Simulation summary

| Formula | System | Method | Remark | Result |
|---|---|---|---|---|
| amorphous HfSiO<sub>4</sub> network | reaction Hf-O + NH3 → Hf-NH2 + H-O of one molecule with one Hf-O bond, TS for attack on Hf with 6 O ligands, at one bond of length 1.93 Å selected for a low transition state, leaving O attached to 2 Hf at 144° relative to the bond | r2SCAN+rVV10 | a learned potential made the glass; other bonds change too; the attacked bond doesn't fully break | imaginary wavenumber with the rest of the glass held still 592 cm-1; distance from the attacked Hf to the leaving O 2.04 Å; distance from the attacked Hf to the molecule's N 2.59 Å; distance from the molecule's N to the transferred H 1.36 Å; distance from the leaving O to the transferred H 1.14 Å |
| Si<sub>22</sub>C<sub>22</sub>O<sub>33</sub>H<sub>66</sub> supercell representing low-k OSG (SiCOH) with one terminal methyl per Si | reaction Si-O + HF → Si-F + H-O of one molecule with one Si-O bond, at one 1.63 Å bond picked for a low product, with the attacked Si bonded to 3 O and 1 C, and the leaving O to 2 Si at an angle of 135° to the bond, at the transition state | r2SCAN+rVV10 | the glass is a bond-switching model | imaginary wavenumber with the rest of the glass held still 193 cm-1; distance from the attacked Si to the leaving O 1.79 Å; distance from the attacked Si to the molecule's F 2.01 Å; distance from the molecule's F to the transferred H 1.37 Å; distance from the leaving O to the transferred H 1.05 Å |
| amorphous SiO2 of ordinary density, built by bond switching | reaction Si-O + HF → Si-F + H-O of one molecule with one Si-O bond, at one 1.64 Å bond picked for a low product, with the attacked Si bonded to 4 O, and the leaving O to 2 Si at an angle of 143° to the bond, at the transition state | r2SCAN+rVV10 | the glass is a bond-switching model | imaginary wavenumber with the rest of the glass held still 536 cm-1; distance from the attacked Si to the leaving O 1.82 Å; distance from the attacked Si to the molecule's F 1.95 Å; distance from the molecule's F to the transferred H 1.20 Å; distance from the leaving O to the transferred H 1.18 Å |
| organosilicate glass (SiCOH) with CH2 as a quarter of its bridges (modelled as Si32C16O48H32) | reaction Si-C + NH3 → Si-NH2 + H-C of one molecule with one Si-C bond, at one 1.87 Å bond picked as typical, with the attacked Si bonded to 2 O and 2 C, and the leaving C to 2 H and 2 Si at angles of 109°, 110° and 111° to the bond, at the transition state | r2SCAN+rVV10 | the glass is a bond-switching model | imaginary wavenumber with the rest of the glass held still 1261 cm-1; distance from the attacked Si to the leaving C 2.55 Å; distance from the attacked Si to the molecule's N 1.89 Å; distance from the molecule's N to the transferred H 1.22 Å; distance from the leaving C to the transferred H 1.43 Å |
| BPSG dielectric containing three boron and two phosphorus atoms per 14 silicon atoms (represented by Si<sub>28</sub>B<sub>6</sub>P<sub>4</sub>O<sub>75</sub>) | reaction Si-O + H2 → Si-H + H-O of one molecule with one Si-O bond, TS for attack on Si with 4 O ligands, at one bond of length 1.6 Å selected for a low transition state, leaving O attached to 2 Si at 149° relative to the bond | r2SCAN+rVV10 | the glass is a bond-switching model; other bonds change too; a higher saddle may lie on the way | imaginary wavenumber with the rest of the glass held still 400 cm-1; distance from the attacked Si to the leaving O 1.75 Å; distance from the attacked Si to the molecule's attacking H 1.51 Å; distance from the molecule's attacking H to the transferred H 1.44 Å; distance from the leaving O to the transferred H 1.98 Å |
| hydrogenated amorphous silicon carbide (SiC:H) with 42% H (modelled as Si40C44H60) | reaction Si-CH3 + HCl → Si-Cl + CH4 of one molecule with one Si-CH3 bond, at one 1.87 Å bond picked for a low transition state, with the attacked Si bonded to 1 H and 3 C, and the leaving C to 3 H and 1 Si at angles of 107°, 112° and 114° to the bond, at the transition state | r2SCAN+rVV10 | the glass is a bond-switching model | imaginary wavenumber with the rest of the glass held still 137 cm-1; distance from the attacked Si to the leaving C 2.55 Å; distance from the attacked Si to the molecule's Cl 3.22 Å; distance from the molecule's Cl to the transferred H 2.40 Å; distance from the leaving C to the transferred H 1.12 Å |
| amorphous MgAl2O4 | reaction Al-O + H2O → Al-OH + H-O of one molecule with one Al-O bond, at one 1.83 Å bond picked for a low transition state, with the attacked Al bonded to 4 O, and the leaving O to 3 Al at angles of 112° and 131° to the bond, at the transition state | r2SCAN+rVV10 | a learned potential made the glass; other bonds change too | imaginary wavenumber with the rest of the glass held still 258 cm-1; distance from the attacked Al to the leaving O 3.10 Å; distance from the attacked Al to the molecule's O 2.09 Å; distance from the molecule's O to the transferred H 1.00 Å; distance from the leaving O to the transferred H 1.67 Å |
| amorphous SiCN:H with a hydrogen content of 21 at.% (simulation cell Si<sub>46</sub>N<sub>32</sub>C<sub>26</sub>H<sub>28</sub>) | reaction Si-H + H2O → Si-OH + H2 of one molecule with one Si-H bond, at one 1.48 Å bond picked as typical, with the attacked Si bonded to 1 H, 1 N and 2 C, and the leaving H to 1 Si, at the transition state | r2SCAN+rVV10 | the glass is a bond-switching model | imaginary wavenumber with the rest of the glass held still 1166 cm-1; distance from the attacked Si to the leaving H 1.71 Å; distance from the attacked Si to the molecule's O 1.84 Å; distance from the molecule's O to the transferred H 1.33 Å; distance from the leaving H to the transferred H 0.97 Å |
| amorphous Si4O5N2 | reaction Si-N + HF → Si-F + H-N of one molecule with one Si-N bond, at one 1.71 Å bond picked as typical, with the attacked Si bonded to 1 O and 3 N, and the leaving N to 3 Si at angles of 113° and 119° to the bond, at the transition state | r2SCAN+rVV10 | a learned potential made the glass; the attacked bond doesn't fully break | imaginary wavenumber with the rest of the glass held still 830 cm-1; distance from the attacked Si to the leaving N 1.81 Å; distance from the attacked Si to the molecule's F 2.08 Å; distance from the molecule's F to the transferred H 1.24 Å; distance from the leaving N to the transferred H 1.22 Å |
| amorphous Hf2Si2O5N2 | reaction Hf-N + NH3 → Hf-NH2 + H-N of one molecule with one Hf-N bond, at one 2.38 Å bond picked as typical, with the attacked Hf bonded to 4 O and 2 N, and the leaving N to 2 Si and 2 Hf at angles of 94°, 96° and 141° to the bond, at the transition state | r2SCAN+rVV10 | a learned potential made the glass; other bonds change too; the highest of 2 saddles | imaginary wavenumber with the rest of the glass held still 624 cm-1; distance from the attacked Hf to the leaving N 3.42 Å; distance from the attacked Hf to the molecule's N 2.27 Å; distance from the molecule's N to the transferred H 2.12 Å; distance from the leaving N to the transferred H 1.02 Å |
| hydrogenated amorphous silicon carbonitride (SiCN:H) with 39% H (modelled as Si36N22C28H54) | reaction Si-N + H2S → Si-SH + H-N of one molecule with one Si-N bond, at one 1.77 Å bond picked for a low transition state, with the attacked Si bonded to 2 N and 2 C, and the leaving N to 1 H and 2 Si at angles of 116° and 118° to the bond, at the transition state | r2SCAN+rVV10 | the glass is a bond-switching model; the highest of 2 saddles; the attacked bond doesn't fully break; a higher saddle may lie on the way | imaginary wavenumber with the rest of the glass held still 6 cm-1; distance from the attacked Si to the leaving N 1.91 Å; distance from the attacked Si to the molecule's S 3.14 Å; distance from the molecule's S to the transferred H 2.32 Å; distance from the leaving N to the transferred H 1.05 Å |
| amorphous Y<sub>2</sub>Si<sub>2</sub>O<sub>7</sub> network | reaction Si-O + H2O → Si-OH + H-O of one molecule with one Si-O bond, at one 1.64 Å bond picked as typical, with the attacked Si bonded to 4 O, and the leaving O to 1 Si and 2 Y at angles of 97° and 124° to the bond, at the transition state | r2SCAN+rVV10 | a learned potential made the glass; other bonds change too; the highest of 2 saddles; a higher saddle may lie on the way | imaginary wavenumber with the rest of the glass held still 220 cm-1; distance from the attacked Si to the leaving O 1.74 Å; distance from the attacked Si to the molecule's O 2.21 Å; distance from the molecule's O to the transferred H 1.51 Å; distance from the leaving O to the transferred H 1.02 Å |
| a-SiBCN (8 at.% H, Si<sub>28</sub>B<sub>24</sub>N<sub>54</sub>C<sub>8</sub>H<sub>10</sub> supercell) | reaction B-C + NH3 → B-NH2 + H-C of one molecule with one B-C bond, at one 1.72 Å bond picked for a low transition state, with the attacked B bonded to 1 N and 2 C, and the leaving C to 4 B at angles of 87°, 109° and 119° to the bond, at the transition state | r2SCAN+rVV10 | the glass is a bond-switching model | imaginary wavenumber with the rest of the glass held still 1088 cm-1; distance from the attacked B to the leaving C 2.93 Å; distance from the attacked B to the molecule's N 1.46 Å; distance from the molecule's N to the transferred H 1.24 Å; distance from the leaving C to the transferred H 1.60 Å |
| p-OSG (SiCOH) with 2 CH3 per 3 Si (cell composition Si<sub>27</sub>C<sub>18</sub>O<sub>45</sub>H<sub>54</sub>) | reaction Si-O + HF → Si-F + H-O of one molecule with one Si-O bond, in the TS for cleavage of one 1.64 Å bond selected for a low saddle-point energy, between the attacked Si (bonded to 3 O, 1 C) and the leaving O (bonded to 2 Si, bond angle 128°) | r2SCAN+rVV10 | the glass is a bond-switching model | imaginary wavenumber with the rest of the glass held still 279 cm-1; distance from the attacked Si to the leaving O 1.80 Å; distance from the attacked Si to the molecule's F 2.00 Å; distance from the molecule's F to the transferred H 1.34 Å; distance from the leaving O to the transferred H 1.07 Å |
| amorphous Si2N2O | reaction Si-N + H2O → Si-OH + H-N of one molecule with one Si-N bond, at one 1.75 Å bond picked as typical, with the attacked Si bonded to 4 N, and the leaving N to 3 Si at angles of 109° and 121° to the bond, at the transition state | r2SCAN+rVV10 | a learned potential made the glass; the attacked bond doesn't fully break | imaginary wavenumber with the rest of the glass held still 1130 cm-1; distance from the attacked Si to the leaving N 1.94 Å; distance from the attacked Si to the molecule's O 1.82 Å; distance from the molecule's O to the transferred H 1.22 Å; distance from the leaving N to the transferred H 1.30 Å |
| amorphous SiO<sub>2</sub> with one OH group per six Si atoms (Si<sub>36</sub>O<sub>75</sub>H<sub>6</sub> model) | reaction Si-O + H2O → Si-OH + H-O of one molecule with one Si-O bond, TS for attack on Si with 4 O ligands, at one bond of length 1.64 Å selected for a low transition state, leaving O attached to 2 Si at 120° relative to the bond | r2SCAN+rVV10 | the glass is a bond-switching model | imaginary wavenumber with the rest of the glass held still 742 cm-1; distance from the attacked Si to the leaving O 2.06 Å; distance from the attacked Si to the molecule's O 1.72 Å; distance from the molecule's O to the transferred H 1.11 Å; distance from the leaving O to the transferred H 1.31 Å |
| a-SiOCN (11 at.% H, Si<sub>40</sub>O<sub>40</sub>N<sub>18</sub>C<sub>10</sub>H<sub>14</sub> supercell) | reaction Si-O + H2 → Si-H + H-O of one molecule with one Si-O bond, at one 1.66 Å bond picked for a low product, with the attacked Si bonded to 2 O, 1 N and 1 C, and the leaving O to 2 Si at an angle of 172° to the bond, at the transition state | r2SCAN+rVV10 | the glass is a bond-switching model | imaginary wavenumber with the rest of the glass held still 974 cm-1; distance from the attacked Si to the leaving O 2.05 Å; distance from the attacked Si to the molecule's attacking H 1.70 Å; distance from the molecule's attacking H to the transferred H 0.94 Å; distance from the leaving O to the transferred H 1.29 Å |
| P-doped silica glass (PSG, atomic P/Si = 1/8, Si<sub>32</sub>P<sub>4</sub>O<sub>74</sub> supercell) | reaction P=O + H2O → P(OH)-OH of one molecule with one P=O bond, at one 1.45 Å bond picked as typical, with the attacked P bonded to O at 1.45, O at 1.55, O at 1.55 and O at 1.59 Å, and the double bond's O to 1 P, at the transition state | r2SCAN+rVV10 | the glass is a bond-switching model | imaginary wavenumber with the rest of the glass held still 1004 cm-1; distance from the attacked P to the double bond's O 1.53 Å; distance from the attacked P to the molecule's O 2.06 Å; distance from the molecule's O to the transferred H 1.34 Å; distance from the double bond's O to the transferred H 1.14 Å |
| amorphous SiOₓ with x = 1.5 (modelled as Si44O66) | reaction Si-Si + H2O → Si-OH + H-Si of one molecule with one Si-Si bond, at one 2.33 Å bond picked as typical, with the attacked Si bonded to 3 O and 1 Si, and the leaving Si to 1 O and 3 Si at angles of 104°, 108° and 114° to the bond, at the transition state | r2SCAN+rVV10 | the glass is a bond-switching model; other bonds change too; the highest of 2 saddles | imaginary wavenumber with the rest of the glass held still 703 cm-1; distance from the attacked Si to the leaving Si 2.33 Å; distance from the attacked Si to the molecule's O 1.94 Å; distance from the molecule's O to the transferred H 1.57 Å; distance from the leaving Si to the transferred H 1.62 Å |
| amorphous Ta3N5 | reaction Ta-N + H2O → Ta-OH + H-N of one molecule with one Ta-N bond, at one 1.93 Å bond picked for a low transition state and for a low product, with the attacked Ta bonded to 6 N, and the leaving N to 2 Ta at an angle of 145° to the bond, at the transition state | r2SCAN+rVV10 | a learned potential made the glass; other bonds change too; the attacked bond doesn't fully break | imaginary wavenumber with the rest of the glass held still 760 cm-1; distance from the attacked Ta to the leaving N 2.02 Å; distance from the attacked Ta to the molecule's O 2.58 Å; distance from the molecule's O to the transferred H 1.14 Å; distance from the leaving N to the transferred H 1.41 Å |
| amorphous Zn<sub>2</sub>SiO<sub>4</sub> network | reaction Si-O + HF → Si-F + H-O of one molecule with one Si-O bond, at one 1.65 Å bond picked as typical, with the attacked Si bonded to 4 O, and the leaving O to 1 Si and 2 Zn at angles of 117° and 134° to the bond, at the transition state | r2SCAN+rVV10 | a learned potential made the glass; other bonds change too; the highest of 3 saddles | imaginary wavenumber with the rest of the glass held still 97 cm-1; distance from the attacked Si to the leaving O 2.19 Å; distance from the attacked Si to the molecule's F 1.74 Å; distance from the molecule's F to the transferred H 2.03 Å; distance from the leaving O to the transferred H 0.98 Å |
| amorphous ZrO<sub>2</sub> network | reaction Zr-O + H2O → Zr-OH + H-O of one molecule with one Zr-O bond, in the activated complex formed at one typical 2.05 Å bond, where the attacked Zr has 7 O ligands and the departing O binds 3 Zr at 98° and 140° to that bond | r2SCAN+rVV10 | a learned potential made the glass; other bonds change too; the attacked bond doesn't fully break | imaginary wavenumber with the rest of the glass held still 358 cm-1; distance from the attacked Zr to the leaving O 2.16 Å; distance from the attacked Zr to the molecule's O 2.33 Å; distance from the molecule's O to the transferred H 1.00 Å; distance from the leaving O to the transferred H 1.57 Å |
| silicon-rich hydrogenated amorphous silicon nitride (SiN:H) with 13% H (modelled as Si52N56H16) | reaction Si-N + HF → Si-F + H-N of one molecule with one Si-N bond, at one 1.75 Å bond picked as typical, with the attacked Si bonded to 1 H and 3 N, and the leaving N to 3 Si at angles of 108° and 125° to the bond, at the transition state | r2SCAN+rVV10 | the glass is a bond-switching model; the attacked bond doesn't fully break | imaginary wavenumber with the rest of the glass held still 251 cm-1; distance from the attacked Si to the leaving N 1.85 Å; distance from the attacked Si to the molecule's F 2.16 Å; distance from the molecule's F to the transferred H 1.38 Å; distance from the leaving N to the transferred H 1.13 Å |
| amorphous Al<sub>2</sub>O<sub>3</sub> network | reaction Al-O + H2O → Al-OH + H-O of one molecule with one Al-O bond, at one 1.83 Å bond picked for a low transition state and for a low product, with the attacked Al bonded to 5 O, and the leaving O to 3 Al at angles of 118° and 148° to the bond, at the transition state | r2SCAN+rVV10 | a learned potential made the glass; other bonds change too | imaginary wavenumber with the rest of the glass held still 165 cm-1; distance from the attacked Al to the leaving O 3.10 Å; distance from the attacked Al to the molecule's O 1.88 Å; distance from the molecule's O to the transferred H 1.01 Å; distance from the leaving O to the transferred H 1.64 Å |